CdMnSSe [Pmm2] (spins alternating (110) planes) was studied in HSE (remark: doubtful: it includes the strain energy of another functional's geometry), where its energy referenced to the solution from a ferromagnetic initial guess equals 20.03 meV per Mn atom.
MnS3Sn [P2_1/m, no. 11] (spins alternating (010) planes) was studied in HSE (remark: doubtful: it includes the strain energy of another functional's geometry), where its energy referenced to the solution from a ferromagnetic initial guess equals -13.37 meV per Mn atom.
Li2MnSe4Zr [P2/m, no. 10] (spins alternating (100) planes) was studied in SOGGA (remark: doubtful: it includes the strain energy of another functional's geometry), where its energy referenced to the solution from a ferromagnetic initial guess equals -13.43 meV per Mn atom.
Within RPA@PBEsol, Ni2In-type Mn2Sn [P63/mmc] (no spin) (remark: doubtful: it includes the strain energy of another functional's geometry) is found to have an energy referenced to the solution from a ferromagnetic initial guess of 522.9 meV per Mn atom.
Within r²SCAN, MnPd8 [I4/mmm] (spins alternating (101) planes) (remark: doubtful) is found to have an energy referenced to the solution from a ferromagnetic initial guess of 61.66 meV per Mn atom.
Within GGA-PBEsol, Hg2MgMn2Te5 [Cm, no. 8] (no spin) is found to have an energy referenced to the solution from a ferromagnetic initial guess of 1410 meV per Mn atom.
Mn5Sc4W [P4/mmm, no. 123] (no spin) was studied in rVV10 (remark: doubtful: it includes the strain energy of another functional's geometry), where its energy referenced to the solution from a ferromagnetic initial guess equals 190.1 meV per Mn atom.
Within r²SCAN, Mn2Pd4SiGe [Amm2] (spins alternating (010) planes) (remark: doubtful: it includes the strain energy of another functional's geometry) is found to have an energy referenced to the solution from a ferromagnetic initial guess of 14.93 meV per Mn atom.